Formula; Symmetry; Theory; Result
C15 Laves phase CeIr₂(3 1 1) slab; -; DFT-PBEsol; work function 3.8 eV
Ga2GeSe; I-42d; DFT-HSE06; "theoretical least direct gap 1.19 eV; theoretical band gap with spin-orbit coupling 1.08 eV"